Simulation summary

Zr6CBr12 in R-3
functional: r²SCAN+rVV10
computed E_gap: 0.50 eV